[SevenNet-0 (machine-learned potential)] Tb2O2S in P-3m1: lowest optical phonon at the zone centre (negative if imaginary) = 96.50 cm⁻¹
[r2SCAN] In5GaS8 in I-4, +1% uniaxial strain along [110]: lowest optical phonon at the zone centre (negative if imaginary) = 26.98 cm⁻¹
[PET-OMAD-S (machine-learned potential)] CaAl2La in Fm-3m: lowest optical phonon at the zone centre (negative if imaginary) = 159.4 cm⁻¹
[PBEsol] In4Co4BiSb3 in P-43m: lowest optical phonon at the zone centre (negative if imaginary) = 60.39 cm⁻¹